Computed values

Within r2SCAN+rVV10, tetragonal KIn2Br3 (I4/mmm, No. 139) is found to have a cell volume per atom of 35 Å^3/atom.
rhombohedral GaZr2(PO4)3 (R-3c, No. 167) was studied in r2SCAN with spin–orbit coupling, where its energy separation of the spin-split valence bands equals 0.00 meV, its linear spin-splitting coefficient for holes equals 0.00 eV Å, its spin splitting ΔCB equals 0.00 meV and its spin-splitting strength α in the conduction band equals 0.00 eV Å.
Within r2SCAN, orthorhombic CoRh2Pt5 (Fmmm, No. 69) is found to have a density of electronic states at εF of 1.03 per eV per atom.
Within r2SCAN, Sc6Ni16Ga7 (Fm-3m) is found to have an unscreened Drude plasma frequency ħω_p of 3.09 eV, a lowest bulk plasmon energy of 14.44 eV, a plasmonic FOM (−Re ε/Im ε) at 633 nm of 0.41, a solar-weighted absorptance of an optically thick sample of 37 %, a visible transmittance T_vis at a film thickness of 10 nm of 29 % and a mean imaginary dielectric constant ε₂ due to interband transitions at wavelengths of 800 to 2500 nm of 38.
Within r2SCAN, RhPdGa2 (C2/m) is found to have a mean Rh Bader volume of 16.6 Å3, a mean Pd Bader volume of 16.6 Å3 and a mean Ga Bader volume of 11.6 Å3.
Within r2SCAN, tetragonal ScZr2GaC (P4/mmm, No. 123) is found to have a density of electronic states at εF of 0.43 per eV per atom.
tetragonal ZrCoCu2 (I4/mmm, No. 139) was studied in r2SCAN (remark: metallic, and in good metals electrons carry most of the heat), where its bulk/shear modulus ratio equals 3.23, its compressional wave velocity equals 5.16 km s⁻¹, its shear wave velocity equals 2.42 km s⁻¹, its mean sound velocity vm equals 2.72 km s⁻¹, its Debye temperature equals 341 K and its κ_min equals 0.98 W m⁻¹ K⁻¹.
monoclinic CoAmO3 (C2/m, No. 12) was studied in r2SCAN+U, where its crystal density equals 10.32 g/cm³ and its formation energy with SOC equals -2.183 eV atom⁻¹.
Within HSE06, trigonal Rh2Pd (P-3m1, No. 164) is found to have a computed bandgap of 0.0 eV.
orthorhombic Ba2La2O5 (Pnma, No. 62) was studied in r2SCAN, where its electric field gradient (EFG) Vzz at barium nuclei equals 11.0 ×10²¹ V/m², its (Vxx − Vyy)/Vzz at the Ba site equals 0.90, its Ba quadrupolar coupling magnitude equals 62.6 MHz and its highest-frequency Ba NQR line equals 35.3 MHz.
Ti8MoSi2 (C2/m) was studied in r2SCAN, where its mean Ti Bader volume equals 13.0 Å3, its mean Mo Bader volume equals 27.5 Å3 and its mean Si Bader volume equals 23.9 Å3.
Within r2SCAN, orthorhombic Pt3As2 (Ibam, No. 72) is found to have an electric field gradient (EFG) Vzz at arsenic nuclei of 9.71 ×10²¹ V/m², a (Vxx − Vyy)/Vzz at the As site of 0.45, an As quadrupolar coupling magnitude of 73.0 MHz and a highest-frequency As NQR line of 37.7 MHz.
Within r2SCAN+rVV10, triclinic C5H7N5O6 (P-1, No. 2) is found to have an energy spacing of the two uppermost valence bands of 0.03 eV.
Within r2SCAN+U, tetragonal Mn3O4 (I41/a, No. 88) is found to have an O local moment of 0.00 μB.
Within r2SCAN, rhombohedral MnAuSe2 (R-3m, No. 166) is found to have an electric field gradient (EFG) Vzz at manganese nuclei of 0.34 ×10²¹ V/m², a (Vxx − Vyy)/Vzz at the Mn site of 0.00, a Mn quadrupolar coupling magnitude of 2.68 MHz, a highest-frequency Mn NQR line of 0.804 MHz, an electric field gradient (EFG) Vzz at selenium nuclei of 5.16 ×10²¹ V/m² and a (Vxx − Vyy)/Vzz at the Se site of 0.00.
orthorhombic Ba2AuS3 (Immm, No. 71) was studied in r2SCAN+rVV10, where its barium 5d density of states at the Fermi energy per eV per barium atom equals 0.014, its gold 5d density of states at the Fermi energy per eV per gold atom equals 0.11 and its sulfur 3p density of states at the Fermi energy per eV per sulfur atom equals 0.083.